First-principles data

compound	symmetry	case	theory	PKA displacement magnitude Δr(t = 35.84 fs) [angstrom]	PKA displacement magnitude Δr(t = 54.35 fs) [angstrom]	PKA displacement magnitude Δr(t = 83.2 fs) [angstrom]	PKA displacement magnitude Δr(t = 122.16 fs) [angstrom]	PKA displacement magnitude Δr(t = 180.6 fs) [angstrom]	PKA displacement magnitude Δr(t = 273.12 fs) [angstrom]
cubic aluminium antimonide	F-43m, no. 216	primary Al recoil, primary knock-on atom with 4 bonds to Sb, initial kinetic energy 7.57 eV, directed along [0.34 0.92 -1], 49° from head-on with a bonded neighbor, aimed 1.1 Å wide of the Al atom 4.2 Å ahead, one 144-atom simulation at 0 K	r2SCAN molecular dynamics	2.15	2.99	3.82	4.30	4.84	5.24